α-cristobalite SiO2(101) with single silanols (one OH per surface Si) at 4.9 per nm², reaction O-H* + BBr3 → O-BBr2* + HBr (first ligand exchange), 1.63 nm² supercell / HSE06-D3(BJ)//r²SCAN+rVV10 (remark: not checked against measurements) / energy of adsorption before reaction, with negative values for bound states -0.93 eV / energy change on going from the separated reactants to the separated products -0.80 eV / energy change from the separated reactants to the separated products, at the energetically preferred site found -0.85 eV / pre-desorption reaction energy, from separated reactants to adsorbed products -1.25 eV / energy of desorption of the gaseous product 0.45 eV